Calculated properties

Formula, System, Functional, Remark, Result
film of cubic SnF3 (110) on trigonal Te (10-10), -, r2SCAN+rVV10, -, work of interfacial separation 0.26 J m⁻²; shortest interatomic distance across the interface 3.03 angstrom; interface dipole Δ 0.40 eV
CoAl (110)/B-terminated W2B (001) (CuAl2 structure) interface, -, r2SCAN+rVV10, -, work of separation (WoS) 4.15 J m⁻²; work of adhesion (capped at twice the metal surface energy) 4.15 J m⁻²; Young contact angle θY 56 °; interfacial distance 1.46 angstrom
Si(111)/IrSi(001) heterointerface with C atoms occupying Si sites, 0.65×10¹⁴/cm², r2SCAN, another sort of site lies lower; the contact is strongly strained; an idealized interface; this method failed its lab check, segregation energy from bulk Si -0.59 eV; segregation energy E_seg from the IrSi interior -3.24 eV
WTe2/HfSe2 heterobilayer, -, r2SCAN+rVV10 with HSE06 band edges, "unreliable, as it has next to no gap", CBM of WTe2 relative to HfSe2 1.067 eV